Computed values

BEEF-vdW gives the neutral Be vacancy in B2 BeTi (64-atom simulation cell, Be-rich chemical potentials) a formation energy of 1.7 eV.
DFT-PBEsol predicts that a TiWN(1 1 0) slab in I4₁md (8.9 Å thick layer) has a calculated band-gap energy of 0.0 eV.